## hydroxylated α-cristobalite SiO2(101) (single silanols, 4.9 OH/nm²), band of the Si-O stretch of O bonded to Si and Zr (mixed with the Zr-O stretch of O bonded to Si and Zr; one mode per cell) at the reacting site after the step O-SiMe3* + ZrCl4 → O-ZrCl3* + SiMe3Cl (earlier: SiMe3(NMe2) binds at O-H and loses NMe2 as HNMe2), cell area 1.6 nm²
r2SCAN+rVV10 results
remark: not checked against measurements; the product may have lower forms
integrated IR absorption intensity per cell, polarised along the surface normal: 450 km/mol